With MACE-MPA-0 (machine-learned potential), we obtain for ZnCdGaAl3O8 (space group R3m) (+1.5% biaxial strain in the (0001) plane) (remark: without LO-TO splitting) a highest optical phonon frequency at Γ of 740 cm⁻¹.